Computed values

## Rb₂SiOSe₂ in C2/m, no. 12
HSEsol results
net magnetic moment: 0.00 μB per atom

## Ba2ThSe6 in I41/amd
r2SCAN+rVV10 results
net magnetic moment: 0.00 μB per atom

## MnO(SO₄) in P4/n, no. 85
r2SCAN+U results
net magnetic moment: 0.00 μB per atom

## CaIr₃B₂ in P6/mmm, no. 191
DFT (PBE) results
net magnetic moment: 0.00 μB per atom

## Cu2TiBr6 in C2/m
r2SCAN meta-GGA results
net magnetic moment: 0.00 μB per atom

## Cs₂Rb₂Ni₃In₅ in P3̄m1, no. 164
r2SCAN meta-GGA results
net magnetic moment: 0.00 μB per atom

## Ti₂VC₂ in Fddd, no. 70
r2SCAN meta-GGA results
net magnetic moment: 0.00 μB per atom

## LiTa2C3 in C2/m
r2SCAN meta-GGA results
net magnetic moment: 0.00 μB per atom

## CaZrF₆ in P4₂/m, no. 84
r2SCAN+rVV10 results
net magnetic moment: 0.00 μB per atom

## K₂PdBr₄ in P4/mmm, no. 123
r2SCAN meta-GGA results
net magnetic moment: 0.00 μB per atom

## rock-salt GdN
DFT (PBE) results
net magnetic moment: 3.50 μB per atom
experiment: saturation moment per atom = 3.3 μB (0 K)

## CrWCl₆ in Cm, no. 8
r2SCAN meta-GGA results
net magnetic moment: 0.00 μB per atom

## CsYF3 in Pm-3m
r2SCAN meta-GGA results
net magnetic moment: 0.17 μB per atom

## Sr2La2Fe4O11 in Amm2
PBE+U results
net magnetic moment: 0.00 μB per atom

## Co₇Se₈ in P3̄m1, no. 164
r2SCAN meta-GGA results
remark: the magnetic order is undecided
net magnetic moment: 0.11 μB per atom

## HgSe in C2/c, no. 15
optB86b-vdW results
net magnetic moment: 0.00 μB per atom

## HgHf(BO₃)₂ in R3̄, no. 148
r2SCANh results
net magnetic moment: 0.00 μB per atom

## Th2Ta5N9 in P4/mmm
r2SCAN meta-GGA results
net magnetic moment: 0.00 μB per atom

## AgHgVO₄ in Pc, no. 7
r2SCAN meta-GGA results
net magnetic moment: 0.00 μB per atom

## K3Mn2F7 in I4/mmm
r2SCAN meta-GGA results
net magnetic moment: 0.00 μB per atom

## monoclinic CuF₂
r2SCAN+D4 results
net magnetic moment: 0.00 μB per atom

## Li2BaSnS4 in I-42m
DFT (PBE) results
net magnetic moment: 0.00 μB per atom

## Sb in P6₃/mmc, no. 194
DFT (PBE) results
net magnetic moment: 0.00 μB per atom

## Zr₄Ir₄Si₇ in I4/mmm, no. 139
r2SCAN meta-GGA results
net magnetic moment: 0.00 μB per atom

## Pt₃Sc₂S₆ in C2/m, no. 12
r2SCAN+D4 results
net magnetic moment: 0.00 μB per atom

## Li2Pt2Al3Sn in R3m
r2SCAN meta-GGA results
net magnetic moment: 0.00 μB per atom

## CuCr2Se4 in Fd-3m
DFT (PBE) results
net magnetic moment: 0.73 μB per atom
experiment: saturation moment per atom = 0.706 μB (spinel, 4 K)

## RbNaTe in P6₃/mmc, no. 194
r2SCAN+rVV10 results
net magnetic moment: 0.00 μB per atom

## Ta₂V₃Ga in P6₃/mmc, no. 194
r2SCAN meta-GGA results
net magnetic moment: 0.00 μB per atom

## Nb4Co8Ga3Si in Pm-3m
r2SCAN meta-GGA results
net magnetic moment: 0.56 μB per atom

## NiCoPt₂O₆ in R3, no. 146
r2SCAN+U results
net magnetic moment: 0.00 μB per atom

## Na₂TiO₃ in Cmc2₁, no. 36
r2SCAN meta-GGA results
net magnetic moment: 0.00 μB per atom